| crystal | case | functional | remark | rigid-separation work at the weakest cleavage plane [J m-2] | relaxed work of separation at the weakest unrelaxed cut [J m-2] | rigid work of separation (between the lower NiAl and the Ta2N) [J/m²] | rigid work of separation (between the Ta2N and the upper NiAl) [J/m²] |
|---|---|---|---|---|---|---|---|
| CsCl-type NiAl(110) / about 10 Å of melt-quenched Ta2N / CsCl-type NiAl(110) junction | most stable of 3 small samples, stacking sequence given bottom to top, close-packed rows aligned | RPBE | the same calculation in r2SCAN missed its lab check; a learned potential made the glass; the film is partly ordered | 2.69 | 1.97 | 3.37 | 2.69 |